Computed values

| Compound | Space group | Case | Method | Remark | Result |
|---|---|---|---|---|---|
| the reaction RhCl(PF3)2* + Al* → Rh(PF3)2* + AlCl* on Rh(211) | - | - | harmonic transition-state theory on r²SCAN+rVV10//rev-vdW-DF2 | the same calculation in rev-vdW-DF2 missed its lab check on barriers; the barrier may be far too high, as the path may not begin at the reactant's lowest pose; only an estimate, as no saddle converged; the slab's lower magnetic state isn't used | log10 k_b (s⁻¹ per site, unit coverages) at 300 °C 4.2 |
| zinc-blende AlP | F-43m | Mo on Al's site, charge +1, 2 unpaired electrons | DFT (r2SCAN) | - | Mo self-force constant (same in all directions) 16.0 eV/Å² |
| Sc-substituted GaN in the layered hexagonal phase, kept flat, with Sc at 25% cation-site occupancy | - | wz (0001) in-plane lattice, ε_∥ = -2%, 1 SQS, Ga36Sc12N48 | r²SCAN+rVV10 | not checked against measurements | a-axis length 3.202 Å; unit-cell edge c 5.144 Å |
| two-atom system of uncharged Xe and Hf in free space | - | spin-polarized (unrestricted), lowest state found | scalar-relativistic LDA | unlike r2SCAN's | number of excess majority-spin electrons at a distance of 0.45 Å 2; number of excess majority-spin electrons at a distance of 1.3 Å 0.00; number of excess majority-spin electrons at a distance of 1.4 Å 2; number of excess majority-spin electrons at a distance of 1.5 Å 2; number of excess majority-spin electrons at a distance of 1.6 Å 2 |